Calculated properties

Task: estimate the r²SCAN molecular dynamics result for the recoil ejection of N from the surface of bare AlN(10-10) (kick 25° from the outward normal at a random open azimuth to the N atom, which has 3 N-Al bonds to the surface and is outermost, 0.93 nm² cell at 0 K, one trajectory after a recoil of 10.47 eV).
Answer: force pulling the N atom back toward the surface at 5.4 fs 4.55 eV/Å, force pulling the N atom back toward the surface at 10.84 fs 5.89 eV/Å, force pulling the N atom back toward the surface at 18.17 fs 1.84 eV/Å, force pulling the N atom back toward the surface at 27.54 fs 1.40 eV/Å, force pulling the N atom back toward the surface at 38.91 fs 0.74 eV/Å and force pulling the N atom back toward the surface at 54.6 fs 0.31 eV/Å

Q: What does r²SCAN molecular dynamics give for the recoil ejection of N from the surface of bare HfN(100) slab (outward normal impulse on an outermost nitrogen atom bound to the surface via 5 hafnium neighbors, recoil energy 9.171 eV, one trajectory in a 0.82 nm² simulation cell at 0 K)?
A: The force pulling the N atom back toward the surface at 4.86 fs is 2.46 eV/Å, the force pulling the N atom back toward the surface at 10.07 fs is 3.59 eV/Å, the force pulling the N atom back toward the surface at 14.99 fs is 4.30 eV/Å, the force pulling the N atom back toward the surface at 22.26 fs is 4.21 eV/Å, the force pulling the N atom back toward the surface at 32.68 fs is 1.90 eV/Å and the force pulling the N atom back toward the surface at 45.15 fs is 0.76 eV/Å.